Calculated properties

(11-20)-oriented PoSc surface [P63/mmc], 8.0 Å thick by r2SCAN => E_vac − E_VBM 3.54 eV